TiP2S6 (R3, no. 146) | PET-OMAD-S+D3(BJ) (machine-learned potential) | bulk elastic modulus: 25 GPa
InY2CaN (P4/mmm, no. 123) | HSE06 | bulk elastic modulus: 80 GPa